crystal	symmetry	system	method	remark	lowest phonon scattering resonance frequency (sharp or broad) from phase-shift analysis [THz]
3C-silicon carbide	F-43m	substitutional zinc impurity at the carbon site (ZnC), q = +4, off-site relaxation to a geometry resembling Zn_i + neighboring vacancy	HSE06 (partly with r2SCAN force constants) + T-matrix	not checked against measurements; the defect's scattering is probably a little low; a charged defect's resonance can depend on the cell's size; from a small supercell, whose images affect the defect strongly	3.3